First-principles data

In experiments on HK3O8S2 (C2/c), the density is 2.59 g/cm³ (monoclinic). Within DFT-r2SCAN, HK3O8S2 (C2/c) is found to have an energy above the convex hull of 0.0 meV atom⁻¹, a cohesive energy (E_coh) of 4.25 eV atom⁻¹ and a ρ_calc of 2.62 g/cc. Within r2SCAN+rVV10, Cs6K3AlBi4 (P63/mmc) is found to have an energy above the convex hull of 0.0 meV atom⁻¹, a cohesive energy (E_coh) of 2.09 eV atom⁻¹, a ρ_calc of 4.74 g/cc and a ΔHf (incl. SOC) of -0.559 eV atom⁻¹.